{"formula": "TaCoRuAl₅", "sg": "Pmm2, No. 25", "xc": "r²SCAN", "N(E) within ~0.2 eV of E_F [states/eV per atom]": 0.252, "arithmetic mean of the Voigt and Reuss shear moduli [GPa]": 58.58, "Young's modulus E in the Hill approximation [GPa]": 156.8, "Voigt-Reuss-Hill Poisson ratio ν_VRH": 0.338, "longitudinal sound velocity v_l (polycrystalline) [km s⁻¹]": 5.860, "v_t (polycrystal) [km s⁻¹]": 2.899}
{"formula": "Nb₂GeSe₂", "sg": "R3̄m, No. 166", "case": "-2.4% uniaxial strain parallel to [11̄00]", "xc": "DFT-LDA", "remark": "doubtful: the average over energy may be far from the value at the Fermi level itself, and can even change the other way", "N(E) within ~0.2 eV of E_F [states/eV per atom]": 0.560}
{"formula": "CdAg₃", "sg": "P6₃/mmc, No. 194", "case": "-1.5% equibiaxial strain in (0001)", "xc": "HSE", "N(E) within ~0.2 eV of E_F [states/eV per atom]": 0.189}
{"formula": "V₂Al", "sg": "Fmmm, No. 69", "xc": "HSEsol", "N(E) within ~0.2 eV of E_F [states/eV per atom]": 0.472, "mean Fermi velocity ⟨v_F⟩ [10⁵ m/s]": 4.879, "arithmetic mean of the Voigt and Reuss shear moduli [GPa]": 83.14, "Young's modulus E in the Hill approximation [GPa]": 216.5, "E − E(I4/mmm) [meV per atom]": 48.74, "Voigt-Reuss-Hill Poisson ratio ν_VRH": 0.302}